First-principles data

PBEsol ΔSCF on HSE06 geometries gives an O atom (bonded to 3 Al at 1.73 to 1.95 Å; 4.5 Å into the amorphous Al2O3 from the interface) in a stack of o-Hf0.5Zr0.5O2(100)/a-Al2O3 heterostructure (remark: atoms' shifts narrowly missed their lab check; one small model of the interface; the alloy is an ordered stand-in; includes this model's interface dipole) an O 1s BE shift (vs. mean line inside orthorhombic Hf0.5Zr0.5O2) of 0.78 eV, an initial-state part of the O 1s shift (relative to the mean line inside the orthorhombic Hf0.5Zr0.5O2) of -0.41 eV and a final-state (screening) part of the O 1s shift (relative to the mean line inside the orthorhombic Hf0.5Zr0.5O2) of 1.19 eV.
r2SCAN+rVV10 predicts that a gain peak (mostly the N-H stretch of hydrogen-bonded NH2 bonded to two Si; the lower in wavenumber of 2 such) in the infrared difference spectrum (after less before, reacting groups only, field normal to the surface, 20 cm-1 line width) of the step N-MoF5* + N2H4 → N-MoF4(NHNH2)* + HF (earlier: MoF6 binds at N-H and loses F as HF; one surface proton had also moved) on NH2/NH-terminated β-Si3N4(0001) (6.0 NH2 nm⁻², 6.0 NH nm⁻²) (cell area 1.5 nm²) (remark: such values missed their lab check in r2SCAN+rVV10; the product may have lower forms) has a harmonic normal-mode frequency of 3103 cm⁻¹.
RPBE predicts that the asymmetric 26.5° grain boundary (7 -12 4)/(-13 -6 2) (Σ19) in L12 Al3Sc (remark: not checked against measurements; a lower structure may exist; may depend on the cell's size) has an interfacial energy of the grain boundary of 0.97 J/m2.
PBE0-D3(BJ)//ωB97X-D3(BJ) gives the gas-phase DEA channel Sn(NH2) + e⁻ → Sn⁻ + NH2 (remark: not checked against measurements) a thermochemical threshold at 0 K of 1.72 eV.
r2SCAN+rVV10 predicts that one Fe atom on suspended single-layer 1H-MoSe2 with two adjacent Se2 double vacancies, each an empty column (at its adsorption site) has an atoms-in-molecules (AIM) charge on Fe of 0.42 e, a Hirshfeld magnetic moment of Fe of 2.73 Bohr magnetons, a total spin magnetic moment of 2 Bohr magnetons, a d_min(Fe–Mo) of 2.42 Å and a d_min(Fe–Se) of 2.46 Å.
DFT (r2SCAN) predicts that an ordered alloy with Ga on 1 of 8 Al sites in AlN (P63mc, hexagonal) (wurtzite, charge-neutral Al7GaN8 supercell, space group P3m1, uniaxial tension along [0001], other stress components relaxed) has a shortest interatomic distance d(Al–N) at the highest stress for pairs that were neighbours before straining of 1.89 Å, a largest separation of initially neighbouring aluminum and nitrogen atoms at the highest stress reached of 2.24 Å, a shortest interatomic distance d(Ga–N) at the highest stress for pairs that were neighbours before straining of 1.95 Å and a largest separation of initially neighbouring gallium and nitrogen atoms at the highest stress reached of 2.28 Å.
ωB97M-V//ωB97X-D3(BJ) predicts that the gas-phase dissociative ionization e⁻ + 1-C6H12 → CH2CHCH2CH2CH2⁺ (rearranged) + CH3 + 2 e⁻ (parent molecule: 1-hexene) has a thermochemical threshold at 0 K of 10.49 eV.
binary-encounter-Bethe (BEB) theory on Hartree-Fock orbitals with an ωB97M-V threshold gives gaseous SiI(OMe)2 (name: iododimethoxosilicon) (remark: not checked against measurements) a Maxwellian EII rate coefficient at kT_e = 2 eV of 6.8e-16 m³/s, a Maxwellian EII rate coefficient at kT_e = 3 eV of 4.4e-15 m³/s, a Maxwellian EII rate coefficient at kT_e = 5 eV of 2.5e-14 m³/s and a Maxwellian EII rate coefficient at kT_e = 10 eV of 1.2e-13 m³/s.
B2GP-PLYP-D3(BJ)//ωB97X-D3(BJ) gives gaseous Si(OtBu)⁻ (triplet, anion of: (tert-butoxo)silicon) (remark: the singlet is spin-contaminated, so the true gap is probably about twice this) an electronic energy difference (singlet minus triplet) of 0.19 eV.
r2SCAN with spin–orbit coupling + Boltzmann transport with a constant relaxation time predicts that NaTl-type LiCd (Fd-3m) (r2SCAN structure) (remark: the same calculation in r2SCAN missed its lab check on Hall coefficients for a constant mean free path) has a normal Hall coefficient at 295 K (low field, negative for n-type conduction) of 1.11 ×10⁻¹⁰ m³/C.
r2SCAN-D4//PBE0-D3(BJ) predicts that the gas-phase reaction SiMe3(NC4H8) + NH3 → SiMe3(NH2) + pyrrolidine (NC4H8: pyrrolidino) (remark: not checked against measurements; the barrier from the reactants' complex may be much higher) has an apparent enthalpy barrier of the single step at 298 K, relative to infinitely separated reactants of 120.4 kJ/mol.
ωB97X-D3(BJ) gives gaseous Sn(NMe2)3 (name: tris(dimethylamido)tin) a Sn Hirshfeld charge of 0.44 e, a Hirshfeld charge on each NMe2 ligand of -0.15 e, a spin population (Hirshfeld) of the tin atom of 0.46 and a Hirshfeld spin population per dimethylamido ligand of 0.18.
PBE0-D3(BJ)//ωB97X-D3(BJ) predicts that MoOCl4 + AlI3 → MoOCl3I + AlClI2 (gas-phase ligand exchange) (remark: not checked against measurements) has a reaction enthalpy ΔHr (298 K) of -10.1 kJ/mol.
DFT (r2SCAN) predicts that a Ga atom (neighbours O at 1.83, 1.87, 1.99 and 2.12 Å; H at 1.65 Å; nearest metal Zn at 2.72 Å; 1.65 Å from the defect) at interstitial H (charge -1; as H on metal; nearest metals Ga at 1.7 Å, In at 2.1 Å, In at 2.4 Å, Zn at 2.8 Å and In at 3.0 Å) in amorphous oxide with a metal composition of In:Ga:Zn = 1:2:1 (remark: such values missed their lab check; a learned potential made the glass; usually not the lowest form at this charge; includes a lasting rearrangement of the glass) has a ⁷¹Ga quadrupole coupling C_Q (eQV_zz/h) of -26.8 MHz and an EFG asymmetry parameter η of 0.36.
ωB97M-V//r2SCAN+rVV10 gives H2S adsorbed on α-cristobalite SiO2(101) with 4.9 NH2 per nm² (coverage 0.61 per nm², intact) (remark: not checked against measurements; the surface is metastable, as it has a lower form) an adsorption energy E_ads (negative = exothermic) of -0.42 eV.
scalar-relativistic PBE0 gives the Be–Ni pair (neutral atoms, isolated) (lowest electronic state found, head-on collision, vs. center-of-mass energy) (remark: not checked against measurements) a minimum internuclear distance at a collision energy of 1000 eV of 0.2916 Å and a minimum internuclear distance at a collision energy of 3000 eV of 0.177 Å.
r2SCAN+rVV10 predicts that the reaction (O)2Al(OiPr)* + H2O → (O)2Al(OH)* + iPrOH (co-reactant's ligand exchange; following O-H* + AlMe2(OiPr) → O-AlMe(OiPr)* + CH4 and then O-H* + O-AlMe(OiPr)* → (O)2Al(OiPr)* + CH4; the grafted Al is bonded to one Al, two O and one OH of the surface) on hydroxylated α-Al2O3(0001), with 15.3 bridging OH per nm² (1.37 nm² cell) has a zero-point energy correction to the activation energy from the adsorbed state of -0.12 eV, a ZPE(TS) − ZPE(separated reactants) of 0.00 eV, a zero-point energy correction to the adsorption energy before reaction of 0.12 eV and a zero-point energy correction to the reaction energy from the separated reactants to the separated products of 0.03 eV.
r2SCAN+rVV10 gives HfCp(NMe2)3 adsorbed on Ge(100)-(2×1), with one Cl on each dimer atom (coverage 0.78 per nm², intact) (remark: the gap nearly closes, so it's sensitive to the cell and method; at best metastable, as a reacted form is lower in r2SCAN+rVV10) a nearest nonbonded approach of adsorbate Hf to surface Cl of 4.12 Å and a largest Δd(Hf-C) on adsorption of -0.021 Å.
DFT (r2SCAN) predicts that the As_2O≡Ga• defect near the interface of Al2O3 on cation-ended In0.5Ga0.5As(001) (interface 2: In0.5Ga0.5As(001)/Al2O3, lower In0.5Ga0.5As face, cation termination, 0.3 Å into In0.5Ga0.5As) (remark: one site in one model; shallow levels aren't counted) has a stable charge state q for EF anywhere in the In0.5Ga0.5As band gap of 1 e.
DFT (LDA) predicts that magnesium- and silicon-codoped wurtzite Al0.67Sc0.33N, with 8.33% and 8.33% of cation sites occupied, respectively (fully relaxed, single Al24Sc16Si4Mg4N48 SQS, single domain) (remark: not checked against measurements) has an elastic stiffness constant C11 of 296 GPa, an elastic stiffness constant C12 of 154 GPa, an elastic stiffness constant C13 of 138 GPa, an elastic stiffness constant C33 of 162 GPa and an elastic stiffness constant C44 of 98 GPa.
PBEsol + transition-state theory with r2SCAN vibrations predicts that Pt_ad on Pt-terminated I4/mmm Pt2Si(101) (bulk-terminated, minimum-surface-energy termination) (remark: the same calculation in r2SCAN missed its lab check on pure metals' adatoms; this ideal face wouldn't be stable in equilibrium) has a log10 of the [010]-direction defect diffusion coefficient in cm²/s at 300 °C of -6.5, a log10 of the surface mass-transport diffusivity δD (cm³/s) at 100 °C along [010], stoichiometric crystal of -35.5, a log10 of the surface mass-transport diffusivity δD (cm³/s) at 300 °C along [010], stoichiometric crystal of -26.4 and a log10 of the surface mass-transport diffusivity δD (cm³/s) at 400 °C along [010], stoichiometric crystal of -24.0.
r2SCAN-D4/SMD//B3LYP-D4 predicts that the aqueous cleavage of the Si-O bond of Si(OCH3)2(CH2OC(O)(CH2CH2CH3))-OCH3 by acid hydrolysis with H3O⁺ (3 further explicit waters, etchant at 1 mol/L, associative path) (remark: this method missed its lab check; the change with temperature is unreliable; probably too high, as the hydronium must stay beside the bond) has a base-10 logarithm of the per-bond Eyring rate in s⁻¹ at 80 °C and an etchant concentration of 1 mol L⁻¹ of 1.4 and a base-10 logarithm of the per-bond Eyring rate in s⁻¹ at 160 °C and an etchant concentration of 1 mol L⁻¹ of 1.5.
r2SCAN+rVV10 gives SiH2Cl2 adsorbed on bare W(110) (coverage 0.88 per nm², reacted: split into SiH2 (on W) and 2 × Cl (on W), 2 Si-Cl bonds opened) (remark: this method missed its lab check; other products may be lower) a reactive adsorption energy from the gas (negative if exothermic) of -4.76 eV.
DFT (r2SCAN) gives an ordered alloy with Mg on 1 of 8 Ga sites in GaAs (F-43m, cubic) (electrically neutral F-43m cell of Ga7MgAs8, tensile test along [111], fully relaxed apart from the imposed strain) a bond distance r_Ga–As (bond with the largest elongation, ε_tensile = 0%) of 2.487 Å, a bond distance r_Ga–As (bond with the largest elongation, ε_tensile = 1%) of 2.500 Å, a bond distance r_Ga–As (bond with the largest elongation, ε_tensile = 2.5%) of 2.522 Å, a bond distance r_Ga–As (bond with the largest elongation, ε_tensile = 5%) of 2.565 Å, a bond distance r_Ga–As (bond with the largest elongation, ε_tensile = 7.5%) of 2.622 Å and a bond distance r_Ga–As (bond with the largest elongation, ε_tensile = 10%) of 2.695 Å.